rock-salt PbTe in Fm-3m, No. 225 was studied in r²SCAN+rVV10 and r²SCAN, where its wavenumber of the most intense infrared band equals 35 1/cm, its intensity of the strongest infrared line equals 1234 km/mol, its total infrared absorption intensity equals 1234 km/mol and its highest polar longitudinal optical phonon frequency equals 119 1/cm. In experiments on it, the zone-centre LO phonon is 114 cm⁻¹ (unscreened LO frequency).
Ba2BiO4 in I4/mmm was studied in r²SCAN, where its theoretical electronic band gap Eg with SOC included equals 0.00 eV.